{"compound": "near-interfacial oxygen vacancy in the Al2SiO5/GaN(0001) system", "system": "d = 3.7 Å into a-Al2SiO5 from interface 2 (GaN N face (000-1) / Al2SiO5), site bonded to 1×Al + 1×Si", "method": "HSE06 hybrid DFT", "remark": "one site in one model; one charge is only metastable; includes a wider rearrangement of the stack; not converged with the cell's size; a lower structure may be missing; this method missed its lab check; includes rebonding", "vertical level above valence band of GaN (charge +1 to +2) [eV]": 0.12, "relaxation energy after the vertical transition (charge +1 to +2) [eV]": 3.52, "mass-weighted displacement ΔQ between the charge states (+2/+1) [amu^½ Å]": 11.6}
{"compound": "near-interfacial oxygen vacancy in the HfO2/GaN(0001) system", "system": "GaN(000-1)/a-HfO2, N face, interface 2, 4.7 Å into a-HfO2, site coordinated by 3 Hf", "method": "HSE06 hybrid DFT", "remark": "one site in one model; one charge is only metastable; this method missed its lab check; includes rebonding", "vertical level above valence band of GaN (charge 0 to +1) [eV]": 2.04, "relaxation energy after the vertical transition (charge 0 to +1) [eV]": 1.20, "mass-weighted displacement ΔQ between the charge states (+1/0) [amu^½ Å]": 10.1}
{"compound": "gallium vacancy in the vicinity of the interface between a pseudomorphic Al0.25Ga0.75N layer and GaN(0001)", "system": "Al0.25Ga0.75N side of interface 2, which is the N-polar (000-1) face of GaN, 6.1 Å in, 4 N nearest neighbours", "method": "HSE06 hybrid DFT", "remark": "one site in one model; one charge is only metastable; the defect moves or rebonds away from this site; includes a wider rearrangement of the stack; not converged with the cell's size; this method missed its lab check", "vertical level above valence band of GaN (charge +4 to +3) [eV]": 0.70, "relaxation energy after the vertical transition (charge +4 to +3) [eV]": 0.72, "mass-weighted displacement ΔQ between the charge states (+4/+3) [amu^½ Å]": 1.9}
{"compound": "H_i near the Si3N4/GaN interface, both polar faces of GaN", "system": "GaN side of interface 1 ((0001) Ga face, adjoining Si3N4), distance 2.3 Å, bonded neighbors 1 N for charge +1 and 2 Ga for charge -1", "method": "HSE06 hybrid DFT", "remark": "one site in one model; a metastable level; this method missed its lab check", "vertical level above valence band of GaN (charge 0 to -1) [eV]": 2.94, "relaxation energy after the vertical transition (charge 0 to -1) [eV]": 1.05, "vertical level above valence band of GaN (charge -1 to 0) [eV]": 1.03, "relaxation energy after the vertical transition (charge -1 to 0) [eV]": 0.85, "mass-weighted displacement ΔQ between the charge states (0/-1) [amu^½ Å]": 2.1}
{"compound": "single nitrogen vacancy near the interface of fully strained Al0.5Ga0.5N on (0001)-oriented GaN", "system": "6.0 Å into Al0.5Ga0.5N from interface 1, the Ga-polarity (0001) surface of GaN adjoining Al0.5Ga0.5N, 2 Al + 2 Ga first neighbours", "method": "HSE06 hybrid DFT", "remark": "one site in one model; a metastable level; this method missed its lab check; includes rebonding", "vertical level above valence band of GaN (charge +3 to +2) [eV]": 1.80, "relaxation energy after the vertical transition (charge +3 to +2) [eV]": 1.02, "vertical level above valence band of GaN (charge +2 to +3) [eV]": -0.17, "relaxation energy after the vertical transition (charge +2 to +3) [eV]": 0.96, "mass-weighted displacement ΔQ between the charge states (+3/+2) [amu^½ Å]": 3.6}